First-principles data

A nearest-neighbor F<sub>O</sub>–Ca<sub>Zr</sub> pair in m-zirconium dioxide (charge -1, on the O site with 3 Zr at 2.05 to 2.16 Å, atom: O with 2 Zr at 1.96 to 2.07 Å and 1 Ca at 2.20 Å, 2.2 Å from the defect) was studied in r²SCAN ΔSCF (remark: such values missed their lab check), where its core-level O 1s binding-energy shift (relative to the same site in the perfect crystal) equals -0.60 eV, its core-level O 1s binding-energy shift (relative to the mean over O's sites in the perfect crystal) equals -0.82 eV, its initial-state part of the O 1s shift (relative to the same site in the perfect crystal) equals -0.65 eV and its final-state (screening) part of the O 1s shift (relative to the same site in the perfect crystal) equals 0.05 eV. An O atom (bonded to 2 Si at 1.67 to 1.71 Å with an angle of 121°; 2.6 Å from the defect's centre; 0.9 Å into the amorphous SiO2 from the Si/SiO2 interface at the channel's upper face) at an O vacancy (charge 0; 2.2 Å into the amorphous SiO2 from the SiO2/HfO2 interface nearest the channel's upper face) in a stack of HfO<sub>2</sub>/SiO<sub>2</sub>/(110) Si heterostructure was studied in r²SCAN ΔSCF on HSE06 geometries (remark: atoms' shifts narrowly missed their lab check; one small model of the interface), where its core-level O 1s binding-energy shift (relative to the same atom without the defect) equals -0.63 eV. Within HSE06 ΔSCF on r²SCAN geometries, the O atom (of those within 4 Å) whose 1s level changes most at an O vacancy (charge +2) in a-GaZnO (Ga:Zn = 1:1) (remark: not checked against measurements; a learned potential made the glass; without the cell's charged background, about 0.2 eV higher per unit of positive charge; most sites include a lasting rearrangement of the glass) is found to have a core-level O 1s binding-energy shift (relative to its element's mean in the defect-free film, mean over the 5 sites where it's bonded to 3 Ga and 1 Zn) of 1.05 eV and a core-level O 1s binding-energy shift (relative to its element's mean in the defect-free film, mean over the 7 sites where it's bonded to 1 Ga and 2 Zn) of -0.18 eV. Within PBEsol ΔSCF on HSE06 geometries, an O atom (bonded to 2 Si at 1.65 to 1.67 Å with an angle of 146°; 2.0 Å from the defect's centre; 0.1 Å into the Si from the interface) at a Si dangling bond (backed by two Si and one O) with added F (charge 0; 0.2 Å into the Si from the interface) in a stack of Si(001) with an overlayer of Al<sub>2</sub>O<sub>3</sub> (remark: atoms' shifts narrowly missed their lab check; one small model of the interface; includes this model's interface dipole) is found to have a core-level O 1s binding-energy shift (relative to the mean line inside the amorphous Al2O3 without the defect) of -0.26 eV, an initial-state part of the O 1s shift (relative to the mean line inside the amorphous Al2O3 without the defect) of 0.62 eV and a final-state (screening) part of the O 1s shift (relative to the mean line inside the amorphous Al2O3 without the defect) of -0.88 eV. Within PBEsol ΔSCF on r²SCAN geometries, a nearest-neighbor Y<sub>Zr</sub>–Ta<sub>Hf</sub> pair in ordered Hf<sub>0.5</sub>Zr<sub>0.5</sub>O<sub>2</sub> (space group Pc) (polar orthorhombic phase, Hf and Zr in alternate (001) planes, charge 0, atom: O with 1 Ta at 1.96 Å, 1 Zr at 2.16 Å and 1 Y at 2.19 Å, 2.0 Å from the defect) (remark: such values missed their lab check) is found to have a core-level O 1s binding-energy shift (relative to the same site in the perfect crystal) of 0.08 eV and a core-level O 1s binding-energy shift (relative to the mean over O's sites in the perfect crystal) of -0.15 eV. An O atom (bonded to 2 Si at 1.61 to 1.67 Å with an angle of 168°; 4.8 Å from the defect's centre; 0.5 Å into the amorphous Si4O5N2 from the interface) at an O vacancy with added H (charge -1; 2.1 Å into the amorphous Si4O5N2 from the interface) in a stack of Si(001) with an overlayer of Si<sub>4</sub>O<sub>5</sub>N<sub>2</sub> was studied in r²SCAN ΔSCF on HSE06 geometries (remark: atoms' shifts narrowly missed their lab check; one small model of the interface), where its core-level O 1s binding-energy shift (relative to the same atom without the defect) equals -0.46 eV. Hf on Ge's site next to a vacancy of Ge in alpha-quartz GeO2 (space group P3121) (charge 0, atom: O with 1 Ge at 1.72 Å and 1 Hf at 2.01 Å, 2.0 Å from the defect) was studied in PBEsol ΔSCF on r²SCAN geometries (remark: such values missed their lab check), where its core-level O 1s binding-energy shift (relative to the perfect crystal) equals -1.12 eV. Within LAK ΔSCF on r²SCAN geometries, an O atom (of a hydroxyl; neighbours Ga at 1.87 Å (which has 4 O), Ga at 1.99 Å (5 O); H at 0.969 Å; 0.97 Å from the defect) at interstitial H (charge +1; as a hydroxyl; nearest metals Ga at 2.4 Å, Ga at 2.5 Å, Ga at 2.6 Å, Ga at 3.0 Å and Ga at 3.4 Å) in a-InGaO (In:Ga = 1:5) (remark: a learned potential made the glass; without the cell's charged background, about 0.2 eV higher per unit of positive charge) is found to have a core-level O 1s binding-energy shift (relative to its element's mean in the defect-free film) of 1.96 eV. An O atom (bonded to 1 Zn at 1.92 Å and 2 In at 2.03 to 2.12 Å; 2.9 Å from the defect's centre; 5.9 Å into the amorphous In3GaZn2O8 from the interface) at an O vacancy with added N (charge +1; 7.0 Å into the amorphous In3GaZn2O8 from the interface) in a stack of bilayer of a-Al<sub>2</sub>O<sub>3</sub> on top of a-In<sub>3</sub>GaZn<sub>2</sub>O<sub>8</sub> was studied in r²SCAN ΔSCF on HSE06 geometries (remark: atoms' shifts narrowly missed their lab check; one small model of the interface; includes a wider rearrangement of the stack), where its core-level O 1s binding-energy shift (relative to the mean line inside the amorphous In3GaZn2O8 without the defect) equals -0.17 eV. Within HSE06 ΔSCF on r²SCAN geometries, an O atom (neighbours In at 2.09 Å (which has 5 O), In at 2.16 Å (5 O), In at 2.23 Å (5 O), In at 2.25 Å (6 O); 2.48 Å from the defect) at an O vacancy holding one H (charge +1; as H on metal; the missing O was bonded to 3 In and 1 Zn; nearest metals Zn at 2.0 Å, In at 2.1 Å, In at 2.2 Å, In at 2.8 Å and In at 3.5 Å) in amorphous In-Zn oxide (In:Zn = 2:1) (remark: not checked against measurements; a learned potential made the glass; without the cell's charged background, about 0.2 eV higher per unit of positive charge) is found to have a core-level O 1s binding-energy shift (relative to its element's mean in the defect-free film) of 0.62 eV. An O atom (neighbours In at 2.08 Å (which has 5 O), In at 2.16 Å (5 O), In at 2.34 Å (6 O); 2.19 Å from the defect) at an O vacancy holding two H (charge 0; as two H on metals; the missing O was bonded to 2 In, 1 Ga and 1 Zn; nearest metals Zn at 1.7 Å, Ga at 2.0 Å, In at 2.8 Å, In at 2.8 Å and In at 3.2 Å) in amorphous In-Ga-Zn oxide (In:Ga:Zn = 3:2:1) was studied in r²SCAN ΔSCF (remark: not checked against measurements; a learned potential made the glass; includes a lasting rearrangement of the glass), where its core-level O 1s binding-energy shift (relative to its element's mean in the defect-free film) equals 0.09 eV. An O atom (bonded to 2 Ge at 1.73 to 1.88 Å with an angle of 138°; 0.0 Å from the defect's centre; 4.4 Å into the amorphous GeO2 from the interface) at an O dangling bond (backed by one Ge) (charge -1; 4.4 Å into the amorphous GeO2 from the interface) in a stack of GeO<sub>2</sub> on (001) germanium (model 2) was studied in PBEsol ΔSCF on HSE06 geometries (remark: atoms' shifts narrowly missed their lab check; one small model of the interface), where its core-level O 1s binding-energy shift (relative to the same atom without the defect) equals -1.32 eV, its initial-state part of the O 1s shift (relative to the same atom without the defect) equals -0.58 eV and its final-state (screening) part of the O 1s shift (relative to the same atom without the defect) equals -0.74 eV. An O atom (in C3H9O4Si; bonded to C and Si; accepting an H bond from O) of the adsorbed product of the step O-SiHMe(OEt)* + O3 → O-SiMe(OEt)(OOOH)* (earlier: SiHMe(OEt)2 binds at O-H and loses OEt as EtOH) on (101) surface of α-cristobalite SiO<sub>2</sub> with a single-silanol density of 4.9 nm⁻² (surface coverage 0.61 nm⁻²) was studied in PBEsol ΔSCF on r²SCAN+rVV10 geometries (remark: not checked against measurements; the product may have lower forms), where its core-level O 1s binding-energy shift (relative to O bonded to C and Si in gaseous SiHMe(OEt)2) equals 0.60 eV. Within HSE06 ΔSCF on r²SCAN geometries, an O atom (neighbours Zn at 2.03 Å (which has 3 O), In at 2.15 Å (6 O), In at 2.16 Å (6 O), In at 2.31 Å (6 O); 2.64 Å from the defect) at an O vacancy with one H 2.2 Å away (charge -1; as H on metal; the missing O was bonded to 2 Ga and 1 Zn; the metals nearest to the vacant site are Ga at 1.6 Å, Ga at 1.6 Å, Zn at 2.1 Å, Ga at 3.2 Å and Zn at 3.4 Å) in InGaZnO<sub>4</sub> (amorphous, quench rate = 3 K/ps) (remark: not checked against measurements; a learned potential made the glass; metals trap two of the electrons, and in HSE06 such forms are almost never as stable as charge +1; without the cell's charged background, about 0.2 eV higher per unit of positive charge) is found to have a core-level O 1s binding-energy shift (relative to its element's mean in the defect-free film) of -0.71 eV. Within HSE06 ΔSCF, an O atom (bonded to 1 B at 1.35 Å and 1 Si at 1.60 Å with an angle of 151°; bonded to the added B; 4.2 Å into the amorphous SiO2 from the interface) at a Si dangling bond (backed by three O) with B in place of the Si (charge 0; 4.1 Å into the amorphous SiO2 from the interface) in a stack of Si(110) with an overlayer of SiO<sub>2</sub> (remark: atoms' shifts narrowly missed their lab check; one small model of the interface) is found to have a core-level O 1s binding-energy shift (relative to the mean line inside the amorphous SiO2 without the defect) of 0.01 eV. Within LAK ΔSCF on r²SCAN geometries, an O atom (of a hydroxyl; neighbours In at 2.01 Å (which has 5 O), In at 2.16 Å (6 O), In at 2.49 Å (5 O); H at 1.043 Å; 1.04 Å from the defect) at interstitial H (charge +1; as a hydroxyl; nearest metals In at 2.5 Å, In at 2.6 Å, In at 2.6 Å, In at 2.7 Å and In at 3.2 Å) in amorphous InGaZnO_x (In/Ga/Zn molar ratio 10/1/1) (remark: a learned potential made the glass; without the cell's charged background, about 0.2 eV higher per unit of positive charge) is found to have a core-level O 1s binding-energy shift (relative to its element's mean in the defect-free film) of 1.38 eV. Within RPBE ΔSCF on r²SCAN+rVV10 geometries, an O atom (in C13H17HfO; bonded to C and Hf, and to Mo of the surface) of reacted Hf(MeCp)2Me(OMe) (split into C13H17HfO (on Mo and O) and CH3 (on Mo)) on Mo(110)-(2×1)-O (θ = 1/2, 3-fold hollow sites) (surface coverage 0.55 nm⁻²) (remark: not checked against measurements; other products may be lower) is found to have a core-level O 1s binding-energy shift (relative to O bonded to C and Hf in gaseous Hf(MeCp)2Me(OMe), after adding the adsorbate-free surface's work function) of 0.09 eV. An O atom (bonded to H and C, and to In of the surface; donating an H bond to O) of intact adsorbed EtOH on uncovered (111) face of In<sub>2</sub>O<sub>3</sub> in its bixbyite form (surface coverage 0.56 nm⁻²) was studied in HSE06 ΔSCF on r²SCAN+rVV10 geometries (remark: not checked against measurements), where its core-level O 1s binding-energy shift (relative to O bonded to H and C in gaseous EtOH) equals -0.72 eV. An O atom (bonded to 2 Si at 1.71 to 1.76 Å and 1 Zr at 2.17 Å; 1.5 Å from the defect's centre; 0.7 Å into the amorphous SiO2 from the interface) at an O vacancy (charge +2; 0.3 Å into the amorphous ZrO2 from the interface) in a stack of bilayer of a-ZrO<sub>2</sub> on top of a-SiO<sub>2</sub> was studied in r²SCAN ΔSCF on HSE06 geometries (remark: atoms' shifts narrowly missed their lab check; one small model of the interface; includes a wider rearrangement of the stack; atoms move off their sites; includes this model's interface dipole), where its core-level O 1s binding-energy shift (relative to the mean line inside the amorphous ZrO2 without the defect) equals 3.68 eV. An O atom (neighbours Zn at 1.92 Å (which has 4 O), Ga at 1.96 Å (5 O), Zn at 2.05 Å (4 O), Zn at 2.11 Å (4 O)) in a-GaZnO (Ga:Zn = 1:5) (melt-quench model no. 6, without defects) was studied in r²SCAN ΔSCF (remark: not checked against measurements; a learned potential made the glass), where its core-level O 1s binding-energy shift (relative to its element's mean in the defect-free film) equals 0.07 eV. Within r²SCAN ΔSCF, an O atom (neighbours Ga at 1.87 Å (which has 5 O), Ga at 1.90 Å (3 O), Ga at 1.91 Å (3 O); 2.25 Å from the defect) at an O vacancy with one H 2.8 Å away (charge -1; as H on metal; the missing O was bonded to 3 Ga; the metals nearest to the vacant site are Ga at 1.5 Å, Ga at 1.6 Å, Ga at 2.3 Å, Ga at 2.9 Å and Ga at 3.1 Å) in a-GaZnO (Ga:Zn = 5:1) (remark: not checked against measurements; a learned potential made the glass; metals trap two of the electrons; without the cell's charged background, about 0.2 eV higher per unit of positive charge) is found to have a core-level O 1s binding-energy shift (relative to its element's mean in the defect-free film) of -0.67 eV. Within PBEsol ΔSCF on HSE06 geometries, an O atom (bonded to 1 H at 0.96 Å and 2 Al at 1.80 to 1.88 Å; bonded to the added H; 3.0 Å into the amorphous Al2O3 from the interface) at an O vacancy with added 2 H (charge +4; 2.4 Å into the amorphous Al2O3 from the interface) in a stack of bilayer of a-Al<sub>2</sub>O<sub>3</sub> on top of a-SiO<sub>2</sub> (remark: atoms' shifts narrowly missed their lab check; one small model of the interface; includes a wider rearrangement of the stack; an unsure alignment; atoms move off their sites; the passivant doesn't stay bonded at the defect) is found to have a core-level O 1s binding-energy shift (relative to the mean line inside the amorphous Al2O3 without the defect) of 3.54 eV, an initial-state part of the O 1s shift (relative to the mean line inside the amorphous Al2O3 without the defect) of 3.06 eV and a final-state (screening) part of the O 1s shift (relative to the mean line inside the amorphous Al2O3 without the defect) of 0.48 eV. Within r²SCAN ΔSCF on HSE06 geometries, an O atom (bonded to 3 Al at 1.81 to 1.96 Å; 4.8 Å from the defect's centre; 4.0 Å into the amorphous Al2O3 from the interface at the C face (000-1) of 4H-SiC) at an O vacancy (charge 0; 1.8 Å into the amorphous Al2O3 from the interface at the C face (000-1) of 4H-SiC) in a stack of Al<sub>2</sub>O<sub>3</sub> layer on the 4H-SiC(0001) surface (remark: atoms' shifts narrowly missed their lab check; one small model of the interface) is found to have a core-level O 1s binding-energy shift (relative to the same atom without the defect) of 0.10 eV. A nearest-neighbor O<sub>i</sub>–Mg<sub>Si</sub> pair in 4H-silicon carbide (4H polytype, charge -2, on the Si site with 4 C at 1.88 to 1.89 Å and the C site with 4 Si at 1.88 to 1.90 Å, atom: O with 1 C at 1.42 Å, 1 Si at 1.60 Å and 1 Mg at 1.89 Å, part of the defect) was studied in r²SCAN ΔSCF (remark: such values missed their lab check), where its core-level O 1s binding-energy shift (relative to O on C's site at charge +2) equals -3.32 eV, its initial-state part of the O 1s shift (relative to O on C's site at charge +2) equals -4.32 eV and its final-state (screening) part of the O 1s shift (relative to O on C's site at charge +2) equals 1.00 eV. An O atom (bonded to 3 Si at 1.71 to 1.87 Å; 2.3 Å from the defect's centre; 0.5 Å into the 4H-SiC from the interface) at a Si vacancy (charge +1; spin moment 1 μB; 2.2 Å into the 4H-SiC from the interface) in a stack of SiO<sub>2</sub> layer on the 4H-SiC(11-20) surface was studied in HSE06 ΔSCF (remark: atoms' shifts narrowly missed their lab check; one small model of the interface; the mean of any spin-split line; includes a wider rearrangement of the stack; atoms move off their sites), where its core-level O 1s binding-energy shift (relative to the same atom without the defect) equals 2.05 eV. The O atom (of those within 4 Å) whose 1s level changes most at an O vacancy holding two H (charge 0) in amorphous InGaZnO_x (In/Ga/Zn molar ratio 2/3/1) was studied in LAK ΔSCF on r²SCAN geometries (remark: not checked against measurements; a learned potential made the glass; some sites include a lasting rearrangement of the glass), where its core-level O 1s binding-energy shift (relative to its element's mean in the defect-free film, mean over 8 sites) equals -0.13 eV, its core-level O 1s binding-energy shift (relative to its element's mean in the defect-free film, lowest of 8 sites) equals -1.13 eV, its core-level O 1s binding-energy shift (relative to its element's mean in the defect-free film, highest of 8 sites) equals 0.33 eV and its scatter (1σ) of the core-level O 1s binding-energy shift (over 8 sites) equals 0.45 eV. Hf on Al's site next to Y on Al's site in alpha-Al2O3 (space group R-3c) (charge +1, atom: O with 2 Al at 1.87 to 1.88 Å, 1 Hf at 2.09 Å and 1 Y at 2.36 Å, 2.1 Å from the defect) was studied in r²SCAN ΔSCF (remark: such values missed their lab check), where its core-level O 1s binding-energy shift (relative to the perfect crystal) equals 0.16 eV, its initial-state part of the O 1s shift (relative to the perfect crystal) equals 0.49 eV and its final-state (screening) part of the O 1s shift (relative to the perfect crystal) equals -0.33 eV. An O atom (of a hydroxyl; neighbours Zn at 2.05 Å (which has 5 O), In at 2.17 Å (6 O), Zn at 2.38 Å (5 O); H at 0.966 Å; 0.97 Å from the defect) at interstitial H (charge -1; as a hydroxyl; nearest metals Zn at 2.5 Å, In at 2.8 Å, Zn at 2.9 Å, Zn at 3.1 Å and In at 3.1 Å) in amorphous In-Zn oxide (In:Zn = 1:2) was studied in HSE06 ΔSCF on r²SCAN geometries (remark: a learned potential made the glass; it may ionize in a larger cell; metals trap two of the electrons, and in HSE06 such forms are almost never as stable as charge +1; without the cell's charged background, about 0.2 eV higher per unit of positive charge), where its core-level O 1s binding-energy shift (relative to its element's mean in the defect-free film) equals 1.25 eV. Within PBEsol ΔSCF on HSE06 geometries, an O atom (bonded to 1 P at 1.59 Å and 1 Si at 1.60 Å with an angle of 159°; bonded to the added P; 3.9 Å into the amorphous SiO2 from the interface) at a Si dangling bond (backed by three O) with P in place of the Si (charge 0; 4.3 Å into the amorphous SiO2 from the interface) in a stack of SiO2 on Si0.75Ge0.25(110) strained to Si (remark: atoms' shifts narrowly missed their lab check; one small model of the interface) is found to have a core-level O 1s binding-energy shift (relative to the same atom without the defect) of 0.01 eV, an initial-state part of the O 1s shift (relative to the same atom without the defect) of 0.28 eV and a final-state (screening) part of the O 1s shift (relative to the same atom without the defect) of -0.27 eV. A nearest-neighbor P<sub>Si</sub>–B<sub>Si</sub> pair in zircon-type hafnium orthosilicate (charge 0, atom: O with 1 P at 1.54 Å and 2 Hf at 2.22 to 2.32 Å, 1.5 Å from the defect) was studied in PBEsol ΔSCF on r²SCAN geometries (remark: such values missed their lab check), where its core-level O 1s binding-energy shift (relative to the perfect crystal) equals 1.12 eV. An O atom (neighbours Ga at 1.85 Å (which has 4 O), Ga at 1.87 Å (4 O), Zn at 1.94 Å (3 O); 2.62 Å from the defect) at an O vacancy (charge 0; the missing O was bonded to 2 In, 1 Ga and 1 Zn; nearest metals Zn at 1.7 Å, In at 2.1 Å, In at 2.1 Å, Ga at 2.5 Å and In at 3.3 Å) in amorphous In-Ga-Zn oxide (In:Ga:Zn = 1:2:1) was studied in LAK ΔSCF on r²SCAN geometries (remark: not checked against measurements; a learned potential made the glass), where its core-level O 1s binding-energy shift (relative to its element's mean in the defect-free film) equals 0.15 eV. An O atom (bonded to C, and to Zn of the surface; accepting an H bond from O) of intact adsorbed CO on ZnO(0001) (wurtzite, hydroxylated, 5.6 bridging OH/nm²) (surface coverage 0.92 nm⁻²) was studied in r²SCAN ΔSCF on r²SCAN+rVV10 geometries (remark: not checked against measurements; the slab has an unscreened polarization field; a bond of the surface opens), where its core-level O 1s binding-energy shift (relative to O bonded to C in gaseous CO) equals -8.34 eV, its initial-state part of the O 1s shift (relative to O bonded to C in gaseous CO) equals -4.57 eV and its final-state (screening) part of the O 1s shift (relative to O bonded to C in gaseous CO) equals -3.77 eV.